DFT results

r2SCAN predicts that the (105) surface of Co4Ni3 in I4/mmm has a surface energy per unit area of 2.42 J/m2.
r2SCAN predicts that AlNa$_{2}$BO$_{4}$ in #82 has a rigidity modulus of 61 GPa and a Young's modulus (Y) of 154 GPa.
r2SCAN gives Al$_{3}$Cu$_{7}$Y$_{2}$ in #10 an average volume per atom of 15.4 A^3/atom.
r2SCAN gives EuScGe in I4/mmm an E$_{f}$ of -0.75 eV/atom.